formula, symmetry, theory, remark, net magnetization [μB/atom]
ordered PbSe0.5S0.5, "R-3m, No. 166", r²SCAN+rVV10, -, 0.00
intermetallic YCo2Ga3, "Cmcm, No. 63", DFT-r2SCAN, -, 0.00
lanarkite-type MoPb2O5, -, DFT-r2SCAN, -, 0.00
copper chromium oxide Cu6CrO8, "P-1, No. 2", DFT-r2SCAN, -, 0.00
C2Te2F6, "P21/c, No. 14", r²SCAN+D4, -, 0.00
intermetallic SrInAl, "C2/m, No. 12", DFT-r2SCAN, -, 0.00
Ni3Rh4, I4/mmm, DFT-r2SCAN, the magnetic order is undecided, 0.85
cobalt gallium boride Co21Ga2B6, "Fm-3m, No. 225", DFT-r2SCAN, -, 0.90
anti-post-perovskite V3PN, -, DFT-r2SCAN, -, 0.00
Sc3TaN4, Cmmm, DFT-r2SCAN, -, 0.00
rubidium lithium niobium sulfide Rb2LiNbS4, "P-1, No. 2", r²SCAN+rVV10, -, 0.00
lanthanum zinc arsenide LaZn3As3, "Pnma, No. 62", r²SCAN+rVV10, -, 0.00
TeSe, "P3121, No. 152", optB86b-vdW, -, 0.00
cesium nickel fluoride Cs2Ni3F8, "C2/m, No. 12", r²SCAN+U, the magnetic order is undecided, 0.15
titanium molybdenum boride TiMoB2, "Amm2, No. 38", DFT-r2SCAN, -, 0.00
tantalum molybdenum oxide TaMoO5, "C2/c, No. 15", r²SCAN+U, the magnetic order is undecided, 0.14